Calculated properties

r2SCAN on r2SCAN+rVV10 geometries run on Mo(110) (clean surface), surface Mo atom (bonded to H and 10 Mo, and to 2 C of the adsorbate; 0.2 Å above the adsorbate-free surface's top heavy atom) beside intact adsorbed (benzene)(1,3-cyclohexadiene)ruthenium, coverage = 0.89/nm2 (remark: partly dissociated, with a bond stretched by over 18%) finished: Bader charge of Mo (ground state) = 0.30 e, Bader charge of Mo (with the core hole, counting its charge) = -0.15 e